r2SCAN+D3(BJ)-ATM predicts that tetragonal KHI$_2$ in I4/mcm, No. 140 has a highest Gamma-point phonon wavenumber of the calculated cell of 773.5 cm^-1. rev-vdW-DF2 gives TiGeO4 in I-4m2 (-2.4% biaxial strain in the (001) plane) (remark: doubtful) a m$_h$* (harmonic average over directions) of 2.575 mₑ.